We ran hybrid DFT (HSE06) on AlNi2 [Cmc2_1] (at 2.5 GPa) (remark: without LO-TO splitting) and found that its top optical phonon is 363 cm-1.